Computed values

rev-vdW-DF2 predicts that Cl atom transfer from adsorbed AlClF to the Al-terminated NiAl(100) surface, leaving AlF* (remark: this method puts whole depositions too far uphill) has a reaction energy with each species adsorbed separately of -0.45 eV.
r2SCAN+rVV10//rev-vdW-DF2 gives BH₂Cl* → BH₂* + Cl* on Rh(100) (remark: not checked against measurements) a reaction energy with each species adsorbed separately of -1.51 eV.
r2SCAN+rVV10//rev-vdW-DF2 predicts that the surface reaction CH₃CH₂OH(ads) → CH₂CH₂OH(ads) + H(ads) on Ir(111) precovered with 1.9 ethylcyclopentadienyl groups per nm² (in-plane cell area 1.61 nm²) (remark: not checked against measurements) has a reaction energy with each species adsorbed separately of -0.16 eV.